missing O atom with 2 H atoms added, near the boundary of amorphous Al2O3 on amorphous SiO2, 2.6 Å into the amorphous Al2O3 from interface 1 by TASK (remark: one site in one model; a metastable level in HSE06; the passivant doesn't stay bonded at the defect; includes a wider rearrangement of the stack; the same calculation in HSE06 missed its lab check) => (+2/+1) charge transition level above the a-Al2O3 VBM 4.34 eV